Ca2ScBiO6 (P2_1/c, #14), As_Bi, 1 out of 4; OFR2 (remark: doubtful: it includes the strain energy of another functional's geometry); energy of substitution -1.20 eV
KAuC2 (P4/mmm, #123), (110) slab, d_slab = 14.9 Å; optB88-vdW; IP 5.17 eV
BaPtZn3 (Cmc21), (010) surface, 12.0 Å film; r2SCAN+D3(BJ)-ATM; E_vac − EF 2.86 eV
Mn2GeO4 (Pbam, #55), (010) slab, d_slab = 9.3 Å; HSE06 (remark: not the ground state); CBM depth below vacuum 3.21 eV
Zr6PtIn (Pm-3, #200), neutral V_In, supercell size: 32 atoms; r2SCAN+SOC; DOS within ~0.4 eV of EF 1.050 states/eV per atom
HfZr2N (Immm, #71), (010) slab, d_slab = 6.6 Å; LDA; computed electronic band gap 0.00 eV
CsLaPbF6 (P321, #150); vdW-DF-cx; electron effective mass m* 0.85 m0
V9Zn2Si16 (P1), far pair; LDA (remark: doubtful: it includes the strain energy of another functional's geometry); pair interaction energy (negative = attractive) 0.214 eV
BaSrZr2O6 (I-42m, #121), (100) slab, d_slab = 8.7 Å; MACE-MPA-0 (machine-learned potential); surface energy 1.03 J/m2
CoPTe (P2_1/c, #14), (010) slab, d_slab = 11.5 Å; r2SCAN (remark: doubtful: the gap is so narrow that the bands may be crossed or inverted); computed electronic band gap 0.08 eV
MgHgZnS3 (Imm2, #44); PBEsol; atomic volume 22.3 Å³ per atom
In2PAs (Cm, #8), Si_In (site 1 of 8), 1 out of 16; PBEsol (remark: doubtful: it relaxed to a cell whose proportions differ from the given one's by over 8%); energy of substitution 0.90 eV
PtAg5 (P4/mmm, #123), neutral V_Pt, Pt-rich limit, 24-atom supercell; SevenNet-0 (machine-learned potential); formation enthalpy 0.88 eV
LiRhS2 (P-3m1, #164); PET-OMat-S (machine-learned potential); atomic volume 15.9 Å³ per atom
HfZrMoN3 (P-6m2), Ta substituting for Zr (site 1 of 2), 1 in 8; PET-MAD-S 1.6 (machine-learned potential); energy of substitution 1.23 eV
MgZnS2 (P3m1, #156), (11-20) slab, d_slab = 9.7 Å; HSE12; IP 7.15 eV